Calculated properties

| formula | system | theory | remark | result |
|---|---|---|---|---|
| amorphous Ga-Zn-O with Ga:Zn = 1:2 | O atom (bonded to 4 Zn at 1.93 to 2.13 Å), pristine, quenched model 1 | HSE06 on r2SCAN geometries | such values missed their lab check; a learned potential made the glass | ¹⁷O C_Q -2.31 MHz |
| dehydrated amorphous SiO<sub>2</sub> with 1.4 free OH groups per nm² and strained, exposed Si atoms | reaction [C4H9S]* + MoO2Cl2 → Cl* + [C4H9S]MoO2Cl at a full inhibitor layer of butanethiol (bound by BuSH → C4H9S* + H*; 0.7 per nm²), supercell area 1.45 nm², p<sub>gas</sub> = 10 Pa | transition-state theory on optB88-vdW//r2SCAN+rVV10 | not checked against measurements; one patch of a glass that a learned potential made; the slab has a lower form; with estimated vibrations | Arrhenius activation energy referenced to the adsorbed state at 400 °C 1.00 eV; log k (base 10, k in s⁻¹) for the surface reaction from the adsorbed state at 400 °C 4.3; log10 of the back-reaction rate constant in s⁻¹ at 400 °C 5.7; log10 k in s⁻¹ for the product desorption step at 400 °C 12.5; log10 of the reactive sticking coefficient at 400 °C -7.7 |